1. Cs2LiRhCl6 (P-3m1): r2SCAN+rVV10 magnitude of e²qQ/h at the Li site 0.035 MHz, highest Li NQR frequency 0.018 MHz, EFG Vzz (Rh) 0.39 ×10²¹ V/m², electric field gradient asymmetry η at the rhodium nucleus 0.00, EFG Vzz (Cl) 18.5 ×10²¹ V/m², electric field gradient asymmetry η at the chlorine nucleus 0.13
2. SrBiFeTiO6 (R3): r2SCAN+U second-order elastic constant C11 257 GPa, second-order elastic constant C12 108 GPa, second-order elastic constant C13 52.4 GPa, second-order elastic constant C33 186 GPa, second-order elastic constant C44 55.5 GPa, second-order elastic constant C14 18.9 GPa
3. CsPOS2 (Immm): r2SCAN+rVV10 DOS effective mass md* of the conduction band 1.4 mₑ, effective density of states at the conduction band edge at 300 K 4.1e+19 cm⁻³, gap to the next-higher conduction band 0.29 eV, hole effective mass 1.4 mₑ, mdh* 2.9 mₑ, VB effective density of states at 300 K 1.3e+20 cm⁻³
4. rhombohedral FeF3 (R-3c): r2SCAN+U shifted to the HSE06 gap threshold energy for direct absorption of 1 per micrometer 5.45 eV, computed optical absorption onset relative to Eg 0.00 eV, threshold energy for direct absorption of 10 per micrometer 5.50 eV, direct absorption coefficient at 589 nm 0.00 per μm, photovoltaic efficiency limit of a 0.5 μm film from direct optical transitions 0.0 %
5. CrThN2 (P4/mmm): r2SCAN formation energy -1.37 eV atom⁻¹
6. BaHfSe3 (P63/mmc): r2SCAN+rVV10 (remark: elastically unstable) volumetric mass density 6.55 g/cm^3
7. Ag2CdZn3Ga2S8 (P1): r2SCAN EFG Vzz (Cd) -1.86 ×10²¹ V/m², electric field gradient asymmetry η at the cadmium nucleus 0.58
8. Zn2TiWO6 (R3): r2SCAN+U total magnetic moment per atom 0.00 μ_B/atom
9. KPm2AgS4 (Cmcm): r2SCAN+rVV10 shifted to the HSE06 gap n∞ 2.38, ε_inf 5.69, RI at 589 nm 2.55, static electronic birefringence 0.078, birefringence (λ = 589 nm) 0.091, threshold energy for direct absorption of 1 per micrometer 2.48 eV
10. C6H4F2 (P21/c): r2SCAN+rVV10 cell volume per atom 9.8 Å3/atom
11. Sr4NpN5 (I4): r2SCAN formation energy -1.09 eV atom⁻¹
12. Ta2Ru6C (Fm-3m): r2SCAN cell volume per atom 13.6 Å3/atom